Computed values

Within DFT-r2SCAN, the orthorhombic HfNiSi(210) surface (No. 62) (NSP calculation) is found to have a work function of 4.36 eV.
the tetragonal NbRe4V3(104) surface (No. 139) was studied in DFT-r2SCAN, where its work function equals 4.15 eV.
Within DFT-PBEsol, the orthorhombic B3NiV(170) surface (No. 63) (NSP calculation) is found to have a work function of 5.02 eV.
the orthorhombic Ca3Ge5La2(511) surface (No. 63) was studied in DFT-r2SCAN, where its work function equals 3.26 eV.
Within DFT-r2SCAN, the tetragonal Ta5Zn(103) surface (No. 123) is found to have a work function of 4.68 eV.
Within r²SCAN+rVV10, the tetragonal Bi4In4Sn(130) surface (No. 87) is found to have a work function of 4.15 eV.
Within DFT-r2SCAN, the (211) surface of Ni2CuSi (Fm-3m) (no spin) is found to have a work function of 4.67 eV.
The (10-12) surface of Zr2TiC2 (P-3m1) was studied in r²SCAN+rVV10, where its work function equals 3.63 eV.
Within DFT-r2SCAN, the monoclinic Fe8Ga(010) surface (No. 12) is found to have a work function of 4.76 eV.
Within DFT-r2SCAN, the cubic CuMg2Zn3(100) surface (No. 212) is found to have a work function of 4.04 eV.
Within DFT-r2SCAN, the monoclinic C3Ta2V(10-1) surface (No. 12) is found to have a work function of 3.76 eV.
The (121) surface of NaPd4 (I4/m) was studied in DFT-r2SCAN, where its work function equals 3.98 eV.
the tetragonal AlLiPt2(213) surface (No. 139) was studied in r²SCAN+rVV10, where its work function equals 4.26 eV.
Within r²SCAN+rVV10, the (210) surface of Hf6AgHg (Pm-3) is found to have a work function of 3.92 eV.
The (211) surface of YZrRh2 (Fm-3m) was studied in DFT-r2SCAN, where its work function equals 3.32 eV.
the hexagonal Al2C2Nb3(0001) surface (No. 194) was studied in DFT-r2SCAN, where its work function equals 4.16 eV.